Computed values

Formula & Space group & System & Theory & Specific surface energy [J/m2] \\
\hline
CuKS & Pnma & (001) facet, 12.4 Å film & hybrid DFT (HSE06) & 0.36 \\
Ag₃Ca₃As₂Sb & P6̄2m & (101̄0) facet, 6.2 Å film & PET-OMat-S (machine-learned potential) & 0.83 \\